Computed values

compound, space group, theory, mean interatomic distance between tantalum and its 10 nearest neighbouring atoms [angstrom], mean interatomic distance between titanium and its 10 nearest neighbouring atoms [angstrom]
TaTi2Ge2Si4, P2, GGA-PBE, 2.733, 2.720